## monoclinic CoPt₂NiSi₄ in Pm, monoclinic
DFT-PBE results
E_form: -0.59 eV atom⁻¹

## Hf₂PtSnS₈, nanosheet
DFT-HSE06 results
ionisation energy: 6.83 eV

## tetragonal PtBi₂ in I4/mmm, tetragonal
PBE+D3(BJ) results
average DOS within approximately ±0.2 eV of the Fermi level: 0.437 states/eV per atom
Fermi-surface average of v_F: 7.821 10⁵ m/s

## rhombohedral Mg₃ZnSi₂O₈ in R3̄m, rhombohedral
rigid-ion Morse (force field) results
remark: without LO-TO splitting
ω_max(Γ): 883 1/cm